Computed values

RPBE run on 2H-molybdenum(IV) sulfide (No. 194), rhenium on the molybdenum site paired with carbon on the sulfur site (ReMo–CS), 2H phase, experimental lattice parameters, +1 charge state, Cs symmetry finished: C–Re bond length at the defect = 2.011 Å